Sc3Zr2P4 (space group R-3m) by r2SCAN meta-GGA -> ρ_calc 4.17 g/cm³, decomposition energy (negative if stable) 118 meV/atom, crystal binding energy relative to isolated atoms 5.52 eV per atom, N(E_F) 0.42 per eV per atom